Calculated properties

Formula, Space group, System, Functional, Remark, Energy of substitution [eV]
rhombohedral LaPdAuIn, R3m, "substitutional nickel impurity at the gold site (Ni_Au), 1/8 substitution", MACE-MPA-0 (machine-learned potential), -, 0.85
Ba2ScPd4Sb3, C222, "Sr substituting for Ba, 1 in 6", PET-MAD-S 1.6 (machine-learned potential), -, 0.08
monoclinic SrBeF4, P2_1/c, "substitutional lithium impurity at the beryllium site (Li_Be), 1/8 substitution", PBEsol, -, 5.15
2H-TaSe2, P63/mmc, "La substituting for Ta, 1 in 8", rVV10, -, -0.07
gamma′-TaCo3, -, "substitutional molybdenum impurity at the cobalt site (Mo_Co), 1/24 substitution", PET-OMat-S (machine-learned potential), -, 1.23
Al5BN3As3, P3m1, "O substituting for N (site 1 of 3), 1 in 12", LDA, doubtful: it includes the strain energy of another functional's geometry, -0.99
trigonal ZrRuAl, P31m, "substitutional cadmium impurity at the aluminum site (Cd_Al), 1/9 substitution", PET-OMAD-S (machine-learned potential), -, 1.24
tetragonal YRu2Ge2, I4/mmm, "substitutional antimony impurity at the germanium site (Sb_Ge), 1/10 substitution", PBEsol, -, 0.65
orthorhombic Ga3Al3PSb5, Pmm2, "substitutional tin impurity at the antimony site (Sn_Sb) (site 4 of 5), 1/10 substitution", r2SCAN, -, 1.03
Ba2CdSe2F2, P-4m2, "O substituting for F (site 1 of 2), 1 in 8", mBEEF, doubtful: it includes the strain energy of another functional's geometry, 3.40
rhombohedral Ba2LaTaO6, R-3, "substitutional yttrium impurity at the barium site (Y_Ba), 1/8 substitution", HSE06, doubtful: it includes the strain energy of another functional's geometry, 1.40
Fe2O3, R-3c, "Al substituting for Fe, 1 in 16", r2SCAN, "doubtful: the cells may be in different spin or electronic states, so their differences needn't come from the stated change", -7.89